Calculated properties

crystal & space group & case & functional & remark & theoretical band gap [eV] \\
\hline
CaPtAl & - & thin (10-10)-oriented layer, about 12 Å thick (on the ordered crystal's own axes), with Mg for the outermost Ca & r2SCAN & - & 0.0 \\
Mn2FeCoAl2 & P4mm & - & N12 & - & 0.0 \\
SnTiNb2S8 & Cm & isolated sheet, 2 layers & HSE06+D3(BJ) & - & 0.0 \\
W4MnCr7Ge2Si2 & Fmm2 & - & HSEsol & - & 0.0 \\
CsAuF6 & R-3 & - & HSE06 & - & 4.8 \\
(0 1 0) Cu2HgSiSeTe3 surface & Cm & 4.3 Å film & HSEsol & doubtful: the cells may differ in a second way, such as a distortion that only some of them made, so their differences needn't come from the stated change & 1.4 \\
InGa2Sb3 & Cmc2_1 & - & HISS & - & 0.8 \\
Ba4Au3 & P-1 & - & optPBE-vdW & - & 0.0 \\
(1 0 0) CaCu2Zn2 surface & I4/mmm & 4.1 Å film & PBEsol & - & 0.0 \\
(1 1 0) SnSiGe2 surface & Imm2 & 11.8 Å film, hydrogen-capped & HSE12 & - & 1.7 \\
Cd2SnS2Se & P3m1 & - & WC & - & 0.0 \\
(0 1 0) Cs3IrF6 surface & C2/m & 9.6 Å film & HSE06 & - & 3.3 \\
(1 0 0) Ca2Ni2GaC surface & Immm & 6.0 Å film & HSE06 & - & 0.0 \\
Ti2PtAl3 & Cmmm & (010) surface, 12.0 Å film & HSE06 & - & 0.0 \\
ZrReSe4 & C2/m & - & MS-PBEl & - & 0.0 \\
(1 0 0) Ag2InBS4 surface & I-4 & 8.3 Å film & r2SCAN & - & 1.5 \\
Sn2SiSe4 & Cm & - & HSE06 & - & 1.0 \\
(11-20) BeZn2Se2Te surface & P3m1 & 6.0 Å film & r2SCAN & - & 2.2 \\
BaO2 & Immm & - & HSE06 & - & 4.0 \\
TiTa2Ru5Al2 & P4/mmm & - & r2SCAN & - & 0.0 \\
ScZr2N3 & - & (10-10) film, about 11 Å thick ({211} on the underlying cubic axes) & HSE06 & - & 0.0 \\
ZrCo2P2 & - & thin (100)-oriented layer, about 7 Å thick (on the ordered crystal's own axes) & HSE12 & - & 0.0 \\
(0 0 1) Gd2ZrO5 surface & Cmcm & 10.9 Å film & HSEsol & - & 4.0 \\
Sc2CoSiGe & C2/m & - & HSE06 & - & 0.0 \\